Calculations on Na4Sn2P2Cl3 (space group R-3m) with r2SCAN yield a photon-energy span of the optically clear window above the lowest-lying plasmon mode of 0.40 eV, an energy width of the hyperbolic regime of 0.22 eV, a CIELAB chroma C*_ab of 2, a L* value of 59, an a* value of 0.00 and a CIE 1976 colour parameter b* of 2. Calculations on In3SeS3 (space group R3m) with r²SCAN+rVV10 yield a photon-energy span of the optically clear window above the lowest-lying plasmon mode of 0.90 eV, an energy width of the hyperbolic regime of 0.97 eV, a CIELAB chroma C*_ab of 12, a L* value of 52, an a* value of 3 and a CIE 1976 colour parameter b* of -11. Calculations on K4NaAlP2 (space group Ibam) with r2SCAN yield a photon-energy span of the optically clear window above the lowest-lying plasmon mode of 0.27 eV, an energy width of the hyperbolic regime of 0.73 eV, a CIELAB chroma C*_ab of 3, a L* value of 43, an a* value of 3 and a CIE 1976 colour parameter b* of 0.0. Calculations on Cu2SCl (space group I-42d) with r2SCAN yield a photon-energy span of the optically clear window above the lowest-lying plasmon mode of 0.20 eV, an energy width of the hyperbolic regime of 0.00 eV, a CIELAB chroma C*_ab of 42, a L* value of 42, an a* value of -29 and a CIE 1976 colour parameter b* of 31. With r2SCAN, we obtain for Sc3HfTiN5 (space group R3m) a photon-energy span of the optically clear window above the lowest-lying plasmon mode of 0.00 eV, an energy width of the hyperbolic regime of 0.00 eV, a CIELAB chroma C*_ab of 37, a L* value of 46, an a* value of 37 and a CIE 1976 colour parameter b* of 2. Calculations on K4Ba3Bi7O21 (space group R3) with r²SCAN+rVV10 yield a photon-energy span of the optically clear window above the lowest-lying plasmon mode of 0.30 eV, an energy width of the hyperbolic regime of 0.00 eV, a CIELAB chroma C*_ab of 6, a L* value of 38, an a* value of -5 and a CIE 1976 colour parameter b* of -4. With r2SCAN, we obtain for Ba2GaBi2P2 (space group Cccm) a photon-energy span of the optically clear window above the lowest-lying plasmon mode of 0.00 eV, an energy width of the hyperbolic regime of 1.62 eV, a CIELAB chroma C*_ab of 24, a L* value of 64, an a* value of 19 and a CIE 1976 colour parameter b* of 14. Calculations on Sc3As2S (space group Immm) with r²SCAN+rVV10 yield a photon-energy span of the optically clear window above the lowest-lying plasmon mode of 0.00 eV, an energy width of the hyperbolic regime of 0.00 eV, a CIELAB chroma C*_ab of 2, a L* value of 65, an a* value of -1 and a CIE 1976 colour parameter b* of -2. With r²SCAN+rVV10, we obtain for Ge5Te6Cl8 (space group P-3) a photon-energy span of the optically clear window above the lowest-lying plasmon mode of 0.00 eV, an energy width of the hyperbolic regime of 0.85 eV, a CIELAB chroma C*_ab of 7, a L* value of 59, an a* value of -7 and a CIE 1976 colour parameter b* of 0.0. With r2SCAN, we obtain for Ca2LuSe2S (space group P-3m1) a photon-energy span of the optically clear window above the lowest-lying plasmon mode of 1.88 eV, an energy width of the hyperbolic regime of 0.30 eV, a CIELAB chroma C*_ab of 22, a L* value of 27, an a* value of 1 and a CIE 1976 colour parameter b* of -22. Calculations on Li3CuS8 (space group P21212) with r2SCAN yield a photon-energy span of the optically clear window above the lowest-lying plasmon mode of 0.00 eV, an energy width of the hyperbolic regime of 0.93 eV, a CIELAB chroma C*_ab of 17, a L* value of 65, an a* value of -11 and a CIE 1976 colour parameter b* of 13. Calculations on Mg2Cu2SnGe (space group P-4m2) with r²SCAN+rVV10 yield a photon-energy span of the optically clear window above the lowest-lying plasmon mode of 0.00 eV, an energy width of the hyperbolic regime of 0.00 eV, a CIELAB chroma C*_ab of 56, a L* value of 57, an a* value of 53 and a CIE 1976 colour parameter b* of -17. Calculations on YAl2C2 (space group P-3m1) with r2SCAN yield a photon-energy span of the optically clear window above the lowest-lying plasmon mode of 0.00 eV, an energy width of the hyperbolic regime of 1.46 eV, a CIELAB chroma C*_ab of 14, a L* value of 54, an a* value of 14 and a CIE 1976 colour parameter b* of 2. With r²SCAN+rVV10, we obtain for Sc2Ti5Ge2N10 (space group P2/m) a photon-energy span of the optically clear window above the lowest-lying plasmon mode of 0.00 eV, an energy width of the hyperbolic regime of 0.00 eV, a CIELAB chroma C*_ab of 11, a L* value of 47, an a* value of -4 and a CIE 1976 colour parameter b* of -10. With r2SCAN, we obtain for monoclinic TaS3 (space group P21/m) a photon-energy span of the optically clear window above the lowest-lying plasmon mode of 0.17 eV, an energy width of the hyperbolic regime of 0.40 eV, a CIELAB chroma C*_ab of 6, a L* value of 69, an a* value of -5 and a CIE 1976 colour parameter b* of 4. With r2SCAN, we obtain for Sr3FeVReO9 (space group P3m1) a photon-energy span of the optically clear window above the lowest-lying plasmon mode of 0.00 eV, a CIELAB chroma C*_ab of 20, a L* value of 33, an a* value of 3, a CIE 1976 colour parameter b* of -20 and a minimum plasma energy over polarizations of 0.12 eV. Calculations on LiHf4Te8 (space group C2/m) with r²SCAN+rVV10 yield a photon-energy span of the optically clear window above the lowest-lying plasmon mode of 0.11 eV, an energy width of the hyperbolic regime of 0.34 eV, a CIELAB chroma C*_ab of 22, a L* value of 69, an a* value of 0.00 and a CIE 1976 colour parameter b* of 22. Calculations on Y2BiO2 (space group I4/mmm) with r2SCAN yield a photon-energy span of the optically clear window above the lowest-lying plasmon mode of 0.40 eV, an energy width of the hyperbolic regime of 1.96 eV, a CIELAB chroma C*_ab of 47, a L* value of 69, an a* value of 28 and a CIE 1976 colour parameter b* of 38. With r2SCAN, we obtain for AlTi7N8 (space group Fm-3m) a photon-energy span of the optically clear window above the lowest-lying plasmon mode of 0.00 eV, an energy width of the hyperbolic regime of 0.00 eV, a CIELAB chroma C*_ab of 58, a L* value of 83, an a* value of 1 and a CIE 1976 colour parameter b* of 58. With r2SCAN, we obtain for Cs2LiCu5Se6 (space group P42/nnm) a photon-energy span of the optically clear window above the lowest-lying plasmon mode of 0.00 eV, an energy width of the hyperbolic regime of 0.00 eV, a CIELAB chroma C*_ab of 25, a L* value of 35, an a* value of 24 and a CIE 1976 colour parameter b* of -6. With r2SCAN, we obtain for Bi2In2Ga3SnO11 (space group P3m1) a photon-energy span of the optically clear window above the lowest-lying plasmon mode of 0.12 eV, an energy width of the hyperbolic regime of 0.33 eV, a CIELAB chroma C*_ab of 9, a L* value of 47, an a* value of -8 and a CIE 1976 colour parameter b* of 4. With r2SCAN, we obtain for Dy2PCl2 (space group P-3m1) a photon-energy span of the optically clear window above the lowest-lying plasmon mode of 0.59 eV, an energy width of the hyperbolic regime of 1.46 eV, a CIELAB chroma C*_ab of 21, a L* value of 47, an a* value of -5 and a CIE 1976 colour parameter b* of -21. With r2SCAN, we obtain for B1 ZrN a photon-energy span of the optically clear window above the lowest-lying plasmon mode of 0.32 eV, an energy width of the hyperbolic regime of 0.00 eV, a CIELAB chroma C*_ab of 9, a L* value of 97, an a* value of -2 and a CIE 1976 colour parameter b* of 9. Calculations on In3SnO6 (space group R-3) with r2SCAN yield a photon-energy span of the optically clear window above the lowest-lying plasmon mode of 3.11 eV, an energy width of the hyperbolic regime of 0.00 eV, a CIELAB chroma C*_ab of 27, a L* value of 13, an a* value of 16 and a CIE 1976 colour parameter b* of -21.